Computed values

We ran rMGGAC on AlIn3AsSb3 in Pmm2 and found that its effective mass of electrons is 0.14 m₀.

We ran mBJ on CsInS2 in I-4m2 and found that its effective mass of electrons is 0.36 m₀.

When InGa2Al2N5 in Cm is calculated with GGA-PBEsol, the effective mass of electrons is 0.20 m₀.

We ran r²SCAN on Zn7Se2S4Te in Cm and found that its effective mass of electrons is 0.16 m₀.